crystal & symmetry & functional & remark & formation energy referenced to the F4̄3m phases of InN and GaN [meV/atom] \\
\hline
ordered In₀.₇₅Ga₀.₂₅N & P4̄3m, #215 & GFN1-xTB (tight binding) & - & -39.75 \\
ordered In₀.₅Ga₀.₅N & P4̄m2, #115 & DFT-PBEsol & doubtful: it includes the strain energy of another functional's geometry & 46.19 \\